[r2SCAN] hexagonal scandium tungsten antimonide Sc₆WSb₂ (space group #189): calculated band gap with SOC = 0.00 eV